DFT results

r2SCAN meta-GGA predicts that the Pt3Er4(01-15) surface in R-3m has a work function of 3.11 eV.